We ran r²SCAN+rVV10//rev-vdW-DF2 on the reaction HCOOH* → CHOH* + O* on Ru(0001) precovered with 5.9 CO per nm² (1.02 nm² cell) (remark: the same calculation in rev-vdW-DF2 missed its lab check on clean surfaces' barriers) and found that its activation energy from the adsorbed reactant is 0.97 eV and its TS energy shift, covered minus clean surface, gas-referenced is 0.24 eV.
We ran RPBE//rev-vdW-DF2 on the reaction CHC(CH)OH* → CHCOH* + CH* on Ni(111) (remark: the barrier may be too low, as DFT didn't follow the whole path) and found that its activation energy from the adsorbed reactant is 0.86 eV.
We ran optB88-vdW//rev-vdW-DF2 on the reaction cyclo[CH2CHCHCHCHCH]* → C6H6* + H* on Si-terminated hexagonal MoSi2(10-11) (remark: the same calculation in rev-vdW-DF2 missed its lab check) and found that its activation energy from the adsorbed reactant is 0.87 eV.
We ran RPBE//rev-vdW-DF2 on the reaction POF3* → PF3* + O* on Ir(111) (remark: the reactant is unbound in this method, so this means little) and found that its activation energy from the adsorbed reactant is 0.01 eV.
We ran optB88-vdW//rev-vdW-DF2 on I loss from SiIN(C(CH₃)(NCH₃))(CH₃)* to give SiN(C(CH₃)(NCH₃))(CH₃)* + I* on the Ni-terminated (100) facet of δ-Ni₂Si (axis order b < a < c) (remark: the same calculation in rev-vdW-DF2 missed its lab check; an adsorbate has partly split) and found that its activation energy from the adsorbed reactant is 0.04 eV.
We ran rev-vdW-DF2 on the decomposition of adsorbed Al(N(CH₃)₂)(CH₃)₂ to adsorbed Al(CH₃)₂ and N(CH₃)₂ on aluminum-terminated Al₃Ti(110) (remark: this method missed its lab check; only an estimate, as no saddle converged; further bonds break past the saddle) and found that its activation energy from the adsorbed reactant is 0.68 eV and its energy of the activated complex relative to the reactant in the gas phase is -1.01 eV.
When CH₃CH₂I* → C₂H₅* + I* on Co(0001) is calculated with rev-vdW-DF2 (remark: this method missed its lab check; the barrier may be too low, as DFT didn't follow the whole path), the activation energy from the adsorbed reactant is 0.26 eV and the energy of the activated complex relative to the reactant in the gas phase is -0.80 eV.
When the reaction Al(CH3CH(CH2)CH3)(dmap)* → Al(dmap)* + CH3CH(CH2)CH3* on Al/Ni-terminated NiAl(110) (dmap: 1-dimethylamino-2-propoxide) is calculated with RPBE//rev-vdW-DF2, the activation energy from the adsorbed reactant is 1.21 eV.
We ran optB88-vdW//rev-vdW-DF2 on the splitting of surface-bound Si₂H₆ into 2 surface-bound SiH₃ fragments on molybdenum(110) with a pre-existing bromine coverage of 3.6 atoms per nm² (surface cell area 1.12 nm²) (remark: the same calculation in rev-vdW-DF2 missed its lab check on clean surfaces' barriers; it may split as it lands; only an estimate, as no saddle converged; further bonds break past the saddle; the top lies below the separated reactants or products) and found that its activation energy from the adsorbed reactant is -0.01 eV.
When the reaction SiH2I* → SiH2* + I* on Si-terminated C49-TiSi2(021) (axes a < c < b) is calculated with optB88-vdW//rev-vdW-DF2 (remark: the same calculation in rev-vdW-DF2 missed its lab check), the activation energy from the adsorbed reactant is 0.45 eV.
When I transfer from adsorbed SiI₂OC(CH₃)(CHC(CH₃)(O)) to the Si-terminated PtSi(011) surface (lattice constants b < a < c) to give SiIOC(CH₃)(CHC(CH₃)(O))* and I* is calculated with r²SCAN+rVV10//rev-vdW-DF2 (remark: the same calculation in rev-vdW-DF2 missed its lab check), the activation energy from the adsorbed reactant is 0.21 eV.
When SiH₂N(CH₃)₂* dissociation to SiHN(CH₃)₂* + H* on the NiSi(111) surface exposing both Ni and Si is calculated with RPBE//rev-vdW-DF2 (remark: the surface itself rearranges), the activation energy from the adsorbed reactant is 0.74 eV.
We ran r²SCAN+rVV10//rev-vdW-DF2 on the reaction RuCl* → Ru* + Cl* on Ru/Si-terminated CsCl-type RuSi(110) (remark: the same calculation in rev-vdW-DF2 missed its lab check) and found that its activation energy from the adsorbed reactant is 0.73 eV.
We ran r²SCAN+rVV10//rev-vdW-DF2 on SiH₃OC(CF₃)(CHC(CF₃)(O))* → hfac* + SiH₃* on Cu(111) (hfac: hexafluoroacetylacetonate) (remark: the same calculation in rev-vdW-DF2 missed its lab check; it probably has a faster way to split) and found that its activation energy from the adsorbed reactant is 0.59 eV and its energy of the activated complex relative to the reactant in the gas phase is -0.90 eV.
When Ta(NH₂)I* dissociation into TaI* + NH₂* on the nitrogen-terminated (101̄1) surface of ε-TaN is calculated with optB88-vdW//rev-vdW-DF2 (remark: the same calculation in rev-vdW-DF2 missed its lab check), the activation energy from the adsorbed reactant is 0.68 eV.
When the surface reaction PF(ads) → F(ads) + P(ads) on Al/Rh-terminated RhAl(110) is calculated with RPBE//rev-vdW-DF2 (remark: the path may rise further; only an estimate, as no saddle converged), the activation energy from the adsorbed reactant is 0.15 eV.
We ran RPBE//rev-vdW-DF2 on loss of one Cl atom from adsorbed AlH(CH₃)Cl to the surface, forming AlH(CH₃)* and Cl*, on Al-terminated Al₃Ta(110) and found that its activation energy from the adsorbed reactant is 0.36 eV and its energy of the activated complex relative to the reactant in the gas phase is -0.97 eV.
We ran r²SCAN+rVV10//rev-vdW-DF2 on loss of one H atom from adsorbed CH₂CCH₂ to the surface, forming CH₂CCH* and H*, on Al-terminated CuAl₂(001) (θ phase) (remark: the same calculation in rev-vdW-DF2 missed its lab check; the surface itself rearranges) and found that its activation energy from the adsorbed reactant is 1.56 eV and its energy of the activated complex relative to the reactant in the gas phase is -0.87 eV.
We ran optB88-vdW//rev-vdW-DF2 on the reaction PF3* → PF2* + F* on Si-terminated IrSi(011) (axes b < a < c) (remark: the same calculation in rev-vdW-DF2 missed its lab check) and found that its activation energy from the adsorbed reactant is 0.37 eV and its energy of the activated complex relative to the reactant in the gas phase is -0.89 eV.
When the surface reaction Ru(CO)₃_ads → Ru(CO)₂_ads + CO_ads on RuAl(100), Al termination is calculated with rev-vdW-DF2 (remark: this method missed its lab check), the activation energy from the adsorbed reactant is 1.55 eV.
When the SiH₂F₂* → SiHF₂* + H* step on the Si-terminated RhSi(011) slab (MnP prototype, axes b < a < c) is calculated with optB88-vdW//rev-vdW-DF2 (remark: the same calculation in rev-vdW-DF2 missed its lab check; the barrier may be too low, as DFT didn't follow the whole path), the activation energy from the adsorbed reactant is 0.02 eV and the energy of the activated complex relative to the reactant in the gas phase is -0.48 eV.
When loss of one I atom from adsorbed SiBrI₂ to the surface, forming SiBrI* and I*, on Si-terminated NbSi₂(101̄2) is calculated with r²SCAN+rVV10//rev-vdW-DF2 (remark: the same calculation in rev-vdW-DF2 missed its lab check), the activation energy from the adsorbed reactant is 0.07 eV.
When SiH(ads) → H(ads) + Si(ads) on Rh(211) with 20.6 Si atoms per nm² preadsorbed (surface cell area 1.07 nm²) is calculated with r²SCAN+rVV10//rev-vdW-DF2 (remark: the same calculation in rev-vdW-DF2 missed its lab check on clean surfaces' barriers; the surface itself rearranges; the layer rearranges into a lower form than its reference; the layer has a lower arrangement that the search missed; the barrier may be too high, as the path starts above the reactants' lowest state; counts from the reactant's rearranged layer; the top may be too high, as its layer is in a higher form than the reactant's; a lower path, on which other bonds change too, may exist; the slab's lower magnetic state isn't used), the activation energy from the adsorbed reactant is 1.10 eV.
We ran r²SCAN+rVV10//rev-vdW-DF2 on the reaction MoF4* → MoF3* + F* on Si-terminated Mo3Si(110) (remark: the same calculation in rev-vdW-DF2 missed its lab check; a bond is so stretched that an adsorbate may be little more than its pieces) and found that its activation energy from the adsorbed reactant is 0.14 eV.